We ran PBE0-D3(BJ)//ωB97X-D3(BJ) on the gas-phase dissociation ZrCl2(OMe) → ZrCl(OMe) + Cl (remark: not checked against measurements; a ground state's spin is unsure) and found that its bond strength (BDE, 0 K) is 5.32 eV.

When the gas-phase dissociation GaCl(NMe2) → GaCl + NMe2 is calculated with CCSD(T)//ωB97X-D3(BJ) (remark: not checked against measurements), the bond strength (BDE, 0 K) is 0.90 eV.

We ran ωB97M-V//ωB97X-D3(BJ) on the dissociation of WH₂F₂ into WH₂F and F in the gas phase (remark: not checked against measurements; a ground state's spin is unsure) and found that its bond strength (BDE, 0 K) is 5.83 eV.

When the gas-phase dissociation GaCl3(NMe3) → GaCl2(NMe3) + Cl is calculated with PBE0-D3(BJ)//ωB97X-D3(BJ) (remark: not checked against measurements), the bond strength (BDE, 0 K) is 4.48 eV.

When the dissociation of HfF₂Cl₂ into HfF₂Cl and Cl in the gas phase is calculated with PBE0-D3(BJ)//ωB97X-D3(BJ) (remark: not checked against measurements), the bond strength (BDE, 0 K) is 5.21 eV.

When the gas-phase dissociation AlMe(OH) → AlMe + OH is calculated with r2SCAN-D4//ωB97X-D3(BJ) (remark: not checked against measurements), the bond strength (BDE, 0 K) is 4.18 eV.

When the gas-phase dissociation RuCl2Br → RuCl2 + Br is calculated with ωB97M-V//ωB97X-D3(BJ) (remark: not checked against measurements), the bond strength (BDE, 0 K) is 1.74 eV.

We ran ωB97M-V//ωB97X-D3(BJ) on the gas-phase dissociation Hhfac → CF3C(O)CHC(CF2)OH + F (parent molecule: hexafluoroacetylacetone (enol)) (remark: not checked against measurements) and found that its bond strength (BDE, 0 K) is 4.82 eV.